Computed values

Task: estimate the B2GP-PLYP-D3(BJ)//ωB97X-D3(BJ) result for gaseous Cr(CO)4(SMe2) (name: tetracarbonyl(dimethyl sulfide)chromium) (remark: not checked against measurements; the double hybrid and the other functionals disagree; a ground state's spin is unsure).
Answer: IE_ad 8.06 eV

Q: What does DD-r²SCAN give for Bi on Ga's site in β-Ga2O3 (space group C2/m) (on the Ga site with 6 O neighbours at a mean 2.00 Å, net spin 0 μB at charge +2 and 1 μB at charge +1) (remark: such values missed their lab check)?
A: The Franck–Condon energy EFC in final charge state +2, from the ground-state geometry of initial charge state +1 is 1.29 eV, the Huang–Rhys factor for lattice relaxation after the charge-state change +1 → +2, evaluated in charge state +2 is 25, the effective phonon frequency ħΩ for charge state +2 in the +2/+1 configuration coordinate diagram is 46 meV, the Franck–Condon energy EFC in final charge state +1, from the ground-state geometry of initial charge state +2 is 1.35 eV, the Huang–Rhys factor for lattice relaxation after the charge-state change +2 → +1, evaluated in charge state +1 is 28 and the effective phonon frequency ħΩ for charge state +1 in the +2/+1 configuration coordinate diagram is 43 meV.

Q: What does r²SCAN+rVV10 give for an O vacancy near the interface of nitrided SiO2 on the polar faces of 4H-SiC (2.1 Å into the amorphous SiO2 from interface 1, the Si face, (0001), of 4H-SiC against nitrided SiO2, total charge 0, reaction: Si-Si + H2O → Si-OH + H-Si) (remark: one path at one site in one model; not checked against measurements)?
A: The forward barrier height is 0.75 eV, the backward barrier is 2.60 eV and the ΔE_rxn is -1.86 eV.

Task: estimate the DFT-r2SCAN result for B bound to the Mo vacancy in Mo1 P1 (space group P-6m2, #187) (remark: not checked against measurements).
Answer: log10 of the vacancy-to-host-atom ratio at which half of the boron is trapped at 100 °C -12.2, log10 of the vacancy-to-host-atom ratio at which half of the boron is trapped at 400 °C -7.2 and log10 of the vacancy-to-host-atom ratio at which half of the boron is trapped at 800 °C -4.9

Q: What does PBEsol on HSE06 geometries give for Na on Al's site in α-Al2O3 (space group R-3c) (charge +1, spin 3/2, about C3 symmetry, nucleus: Al with 6 O at 1.81 to 2.03 Å, 1.88 Å from the atom with the most spin, mean of 3 alike) (remark: the ground state is unsure)?
A: The ²⁷Al quadrupolar coupling constant is -5.57 MHz and the net unpaired spin inside the atomic Voronoi polyhedron is -0.003 electrons.

Task: estimate the DFT-r2SCAN result for In2O3 (Ia-3) with P on 3.12% of the In sites (9.5×10²⁰ cm⁻³) (periodic array of neutral dopants, site beside 6 O, at the undoped r2SCAN lattice, site symmetry 2, no spin-orbit coupling) (remark: not checked against measurements).
Answer: dopant-induced energy shift of the lowest-lying state split from the valence-band edge -0.319 eV, spectral weight of the lowest VBM-derived level 8 %, energy shift upon doping of the second-lowest component of the split valence band maximum -0.079 eV, spectral weight of the second-lowest sublevel of the split valence band edge 44 %, shift on doping of the third-lowest level of the split valence band edge -0.017 eV and spectral weight of the third-lowest level into which the valence band edge splits 23 %

Q: What does HSE06 on r²SCAN geometries give for an O atom (bonded to 4 Zn; 2.70 Å from the defect) at an O vacancy holding one H (charge +1; as H on metal; the missing O was bonded to 1 Ga and 3 Zn; nearest metals Zn at 1.7 Å, Zn at 2.3 Å, Zn at 2.5 Å, Zn at 2.6 Å and Ga at 3.3 Å) in amorphous Ga-Zn oxide (Ga:Zn = 1:2) (remark: such values missed their lab check; a learned potential made the glass; includes a lasting rearrangement of the glass)?
A: The ¹⁷O C_Q is 3.84 MHz.

Task: estimate the DFT-HSE06 result for a Co dopant on an In site (Co_In) in c-In₂O₃ (at the In site with 6 O neighbors (average distance 2.18 Å), spin moment 1 μB in the +1 charge state and 2 μB in the 0 charge state, with the 0 charge state in a metastable structure) (remark: a lower electronic state was found; the host also self-traps holes; such barriers missed their lab check, and real ones can be far lower).
Answer: classical barrier for hole capture at charge state 0 (configuration-coordinate diagram) 0.02 eV and Eb (Marcus), hole capture, q = 0 0.01 eV

Q: What does HSE06 at r²SCAN's lattice give for the S–H complex (S_C–Hᵢ) in C (space group Fd-3m, #227) (charge state -1, Cs symmetry)?
A: The H-S bond distance at the defect site is 1.280 Å.

Q: What does DFT-PBEsol give for the polar Pca2₁ phase of Hf₀.₅Zr₀.₅O₂ with 9.38 cat.% La and 9.38 cat.% V (unstressed, one Hf₁₃Zr₁₃La₃V₃O₆₄ special quasi-random structure, single-domain, long axis labelled 1, positive 3 along the polarization relative to the fluorite parent phase) (remark: not checked against measurements; the polar phase is strongly distorted; functionals disagree widely)?
A: The piezoelectric coefficient e33 is -2.25 C/m2.

Q: What does r²SCAN+rVV10 give for a freestanding (-111)-oriented monoclinic HfO₂ (P21/c) thin film with a thickness of 6 cation layers (with 2 H2O taken up on each face, doped with 1 Ti for Hf per 44 Å² cell, dopants in the outermost cation layer) (remark: not checked against measurements)?
A: The E_sol vs. TiO₂ (rutile, consumed) and HfO₂ (monoclinic, released) is 0.170 eV per Ti.

Q: What does PBEsol ΔSCF on HSE06 geometries give for an O atom (bonded to 1 Zn at 1.98 Å and 2 In at 2.01 to 2.03 Å; 3.0 Å from the defect's centre; 1.0 Å into the amorphous InGaZnO4 from the interface) at an O vacancy (charge 0; 2.2 Å into the amorphous InGaZnO4 from the interface) in a stack of amorphous SiO₂ on an amorphous InGaZnO₄ substrate (remark: atoms' shifts narrowly missed their lab check; one small model of the interface)?
A: The O 1s binding energy shift relative to the average inside the defect-free amorphous InGaZnO₄ is -0.08 eV, the ΔE_init(O 1s) relative to the mean binding energy inside defect-free a-InGaZnO₄ is -0.18 eV and the total minus initial-state O 1s BE shift, both measured from the mean line inside the amorphous InGaZnO₄ with the defect absent is 0.10 eV.

Q: What does r²SCAN+rVV10 give for a shorted capacitor of wurtzite AlN (0001) between Cr(001) electrodes (8 cation planes thick, bcc Cr strained to fit the film, abrupt single-domain model, at the interface that the polarization points toward) (remark: not checked against measurements)?
A: The interlayer spacing between the last cation layer of the film and the first electrode layer is 2.17 Å, the buckling of the interfacial electrode plane is 0.24 Å, the areal Bader charge density of the nearer half of the electrode is -2.06 e/nm², the mean Bader charge q_Bader of the film's outermost N is -2.39 e and the maximum height of the film's N atoms above its outermost cation plane is -0.56 Å.

Task: estimate the r²SCAN+rVV10 result for the reaction Al-N-H* + TaCl5 → Al-N-TaCl4* + HCl (next cycle's ligand exchange; following N-H* + AlMe3 → N-AlMe2* + CH4 and then N-AlMe2* + NH3 → N-AlMe(NH2)* + CH4 and then N-AlMe(NH2)* + NH3 → N-Al(NH2)2* + CH4; the grafted Al is bonded to one N and two NH2 of the surface) on (0001) surface of β-Si₃N₄ covered with NH₂ (6.0 nm⁻²) and NH (6.0 nm⁻²) (cell area 1.50 nm²) (remark: other bonds change too).
Answer: change in zero-point energy from the adsorbed initial state to the transition state -0.22 eV

Q: What does DD-RSH-CAM give for a La dopant on a Zn site (La_Zn) in Mg1 Se4 Zn3 (space group P-43m, #215) (chemically ordered alloy) (remark: this method missed its lab check)?
A: The highest stable charge q is 1 e and the lower end of the stable charge-state range is 0.00 e.

Q: What does transition-state theory on r²SCAN+rVV10 give for a single W adatom on Ir(111) under 1.5% of biaxial compression (remark: not checked against measurements)?
A: The single-path hopping rate in the most favourable direction at 25 °C is 48 s⁻¹, the single-path hopping rate in the most favourable direction at 100 °C is 7100 s⁻¹, the single-path hopping rate in the most favourable direction at 250 °C is 2.1e+06 s⁻¹ and the single-path hopping rate in the most favourable direction at 400 °C is 5e+07 s⁻¹.

Q: What does BEEF-vdW on rev-vdW-DF2 geometries give for an ordered monolayer of the thiol C7H8S (R-SH → RS* + ½ H2, R = benzyl) on Mo(110) (clean surface) (3.58 molecules/nm², 1 per cell) (remark: not checked against measurements)?
A: The ΔE_rxn per molecule (vs uncoated surface + gas, negative if favourable) is -2.50 eV and the work function of the surface without the monolayer is 4.79 eV.

Task: estimate the DFT-r2SCAN result for the C–Zn complex (C_N–Zn_Al) in wurtzite AlN (minimum-energy configuration at every charge state) (remark: the spin is unsure; not checked against measurements).
Answer: trap level Et − Ev (0/-) 1.08 eV, pressure coefficient of ε(0/-1) − EV 5 meV/GPa and pressure coefficient of EC − ε(0/-1) 37 meV/GPa

Task: estimate the HSE06-D3(BJ)//r²SCAN+rVV10 with a ωB97M-V cluster correction result for the etch step (*Si)2(*SiH)Si(NH2) + HBr(g) → (*Si)2SiBr(NH2) + *SiH2 (HBr breaking the Si-Si dimer bond) on Si(100)-(2×1), with one NH2 and one H on each dimer, and every NH2 on the same side of the row (1.18 nm² cell) (remark: r2SCAN+rVV10 missed its lab check on barriers; a higher saddle may lie on the way).
Answer: transition-state energy minus the sum of the isolated reactant energies 0.65 eV and backward barrier 1.89 eV

Q: What does r²SCAN + transition-state theory give for chlorine interstitial (Cl_i) in a-In-Ga-Zn-O with In:Ga:Zn = 4:2:3 (averaged over sites) (remark: a learned potential made the glass; not checked against measurements; a lower hop is often missed; one hop doesn't show how mobile it is)?
A: The log10 of the lowest-barrier hop rate per second, charge -1, Cl moving to another site, at 100 °C is -2.3, the log10 of the lowest-barrier hop rate per second, charge -1, Cl moving to another site, at 250 °C is 2.0 and the log10 of the lowest-barrier hop rate per second, charge -1, Cl moving to another site, at 400 °C is 4.4.

Q: What does LAK on r²SCAN geometries give for an O atom (bonded to 2 Ga and 1 Zn; 2.89 Å from the defect) at an O vacancy holding two H (charge +2; as one H on metal and a hydroxyl; the missing O was bonded to 2 Ga and 1 Zn; nearest metals Zn at 1.7 Å, Ga at 1.8 Å, Ga at 3.0 Å, Ga at 3.1 Å and Ga at 3.6 Å) in amorphous ternary oxide containing gallium and zinc in a mole ratio of 1 to 1 (remark: such values missed their lab check; a learned potential made the glass; includes a lasting rearrangement of the glass)?
A: The ¹⁷O C_Q is 5.26 MHz.

Q: What does transition-state theory on HSE06-D3(BJ)//r²SCAN+rVV10 give for the etch step (*O)3Si(OCH3) + HF(g) + HF(g) → (*O)3SiF + CH3OH(g) + HF(g) (HF replacing OCH3, with a second HF as the proton's relay) on α-cristobalite SiO₂ (101) slab, OCH₃ coverage 4.9 nm⁻² (cell area 1.63 nm²) (remark: r2SCAN+rVV10 missed its lab check on barriers)?
A: The log10 of the rate constant in s⁻¹ for reaction from the adsorbed state at 25 °C is -6.7, the log10 of the rate constant in s⁻¹ for reaction from the adsorbed state at 250 °C is 0.7 and the log10 of the rate constant in s⁻¹ for reaction from the adsorbed state at 600 °C is 4.5.

Task: estimate the r²SCAN on HSE06 geometries result for a Pd dopant on a Si site (Pd_Si) in 4H-SiC (4H polytype, charge -1, spin 3/2, on the hexagonal site of Si, about C3v symmetry, nucleus: Si with 4 C at 1.83 to 1.90 Å, 3.09 Å from the atom with the most spin, mean of 6 alike).
Answer: net unpaired spin inside the atomic Voronoi polyhedron 0.022 electrons

Task: estimate the LC-ωPBE-D3(BJ)/SMD//B3LYP-D4 result for H₂O₂-mediated Zr–O bond scission in the ZrO₂ model cluster Zr(OH)₂F-OZr(OH)₃ in water without cleavage of the etchant's O–O bond (3 additional explicit waters, etchant concentration 1 mol/L, via initial coordination of the entering group to the metal) (remark: this method missed its lab check; includes the metal's uptake of water; the metal may hold too few waters; forms with a further bridge, which can be much lower, were left out).
Answer: G_rel of the 4th TS (2 hydrogen transfers, 25 °C, zero at separated reactants) -56.7 kJ mol⁻¹, Gibbs energy of I4 with respect to the separated reactants at 25 °C, intact-bond species with a new non-water group on the metal -107.9 kJ mol⁻¹, free energy of TS5 (Zr-O bond breaking) at 25 °C with respect to the separated reactants -52.1 kJ mol⁻¹ and free energy of the product complex with respect to the isolated reactants at 25 °C -75.8 kJ mol⁻¹

Q: What does HSE06 ΔSCF on r²SCAN+rVV10 geometries give for an F atom (in C4F6; bonded to C; F-C 1.34 Å; one of 3 alike) of reacted hexafluorobutadiene (rearranged) on clean (101)-oriented anatase-type TiO₂ surface (adsorption density 0.86 nm⁻²) (remark: its lab check passed, but had no case like this; other products may be lower)?
A: The F 1s core ionization energy (relative to the vacuum level of the surface with no adsorbate, calibrated using one experimental peak) is 693.55 eV.

Task: estimate the DFT-r2SCAN result for the Zr–vacancy complex (Zr_Hf–V_O) in monoclinic HfO₂ (space group P2₁/c, #14) (-2 charge state, on the oxygen site with 4 hafnium neighbors between 2.14 and 2.25 Å) (remark: the ground state's spin is unsure; the vacancy's electrons may be shared out unevenly).
Answer: Bader effective charge of an individual O atom at a distance of 2.1 Å from the defect center -1.31 e, 2-atom average of the O net atomic charge (Bader) at 2.3 Å from the defect center -1.37 e, partial charge q from Bader analysis of one Hf atom 2.5 Å away from the defect center, the lower in signed value of 2 types there 2.13 e, Bader charge on a single Hf atom at 2.5 Å from the defect centre, the higher of 2 distinct values there 2.22 e, Bader effective charge of an individual Hf atom at a distance of 2.6 Å from the defect center 2.27 e and Bader effective charge of an individual O atom at a distance of 2.6 Å from the defect center -1.29 e

Task: estimate the DFT-r2SCAN result for an O atom (neighbours In at 2.08 Å (which has 6 O), In at 2.10 Å (5 O), In at 2.14 Å (6 O); 2.75 Å from the defect) at interstitial H (charge -1; as H on metal; nearest metals In at 1.9 Å, In at 2.0 Å, Zn at 2.7 Å, In at 3.2 Å and In at 3.4 Å) in amorphous ternary oxide containing indium and zinc in a mole ratio of 5 to 1 (remark: not checked against measurements; a learned potential made the glass; usually not the lowest form at this charge; without the cell's charged background, about 0.2 eV higher per unit of positive charge; with the core hole its sign may differ).
Answer: O 1s binding energy shift without final-state effects, relative to the O average in the defect-free film -0.45 eV and ΔEB(O 1s, initial state) with respect to the same site in the defect-free cell -0.65 eV

Q: What does PBE0-D3(BJ)/SMD//B3LYP-D4 give for the Si–Si cleavage step in silicon wet etching by aqueous HF₂⁻ with NH₄⁺ (cluster model SiHF₂-SiH₃) (associative reaction path, 1 M etchant as a preformed complex, 3 added explicit waters) (remark: this method missed its lab check)?
A: The relative Gibbs energy of IM3 at 25 °C (bond broken, new group bound to the center, separated reactants = 0) is 40.5 kJ mol⁻¹ and the free energy of the product complex with respect to the isolated reactants at 25 °C is -115.5 kJ mol⁻¹.

Q: What does r²SCAN+rVV10//rev-vdW-DF2 give for CH₃CH₂I(ads) → CH₂CH₂I(ads) + H(ads) on Ru(0001) with 2.9 nm⁻² of preadsorbed trimethylenemethane (1.02 nm² cell, tmm: trimethylenemethane) (remark: not checked against measurements; an adsorbed state may be short-lived)?
A: The reaction energy with each species adsorbed separately is 0.37 eV.

Q: What does PBE0-D4//rev-vdW-DF2 give for solid Hg(S2CNMe2)2 (molecular solid crystallizing in C2/c, primitive cell containing 2 formula units) (remark: the same calculation in rev-vdW-DF2 missed its lab check on differences between like compounds; the molecule's bonding changes as it leaves the crystal)?
A: The energy of sublimation in the static-lattice approximation is 156.8 kJ mol⁻¹, the latent heat of sublimation at 298 K is 152.7 kJ mol⁻¹ and the van der Waals (D4) contribution to the static-lattice sublimation energy is 144.4 kJ mol⁻¹.

Task: estimate the r²SCAN+rVV10 result for the reaction Zr(NMe2)4* → Zr vacancy + Zr(NMe2)4(g) at a top Zr atom (originally bonded to 6 F; already out on the surface, 6.4 Å from its lattice site) on fluorinated monoclinic ZrO₂(-111) surface at a F coverage of 18.0 nm⁻² (1.33 nm² cell of a rebuilt version of the surface) (remark: not checked against measurements; includes a rearrangement of the surface; the surface has many rebuilt forms, and lower ones may exist; the surface is metastable, as it has a lower form).
Answer: E_des(etch product) 3.49 eV

Q: What does ωB97M-V/C-PCM//B3LYP-D4 give for F⁻ attack on a Ge(OH)F₂-SiH₃ cluster representing SiGe with Ge–Si bond rupture in aqueous medium (3 additional explicit water molecules, 1 M etchant, associative mechanism) (remark: this method missed its lab check)?
A: The Gibbs energy change ΔG for forming the prereaction complex from the separated reactants at 25 °C is 2.7 kJ mol⁻¹, the G_rel of the intermediate (adduct, 25 °C, separated reactants as reference) is -14.2 kJ mol⁻¹, the Gibbs energy of the second transition state relative to the separated reactants (Ge-O forms, Ge-Si breaks and H transfer, 25 °C) is 135.8 kJ/mol and the free energy of the product complex with respect to the isolated reactants at 25 °C is -40.1 kJ mol⁻¹.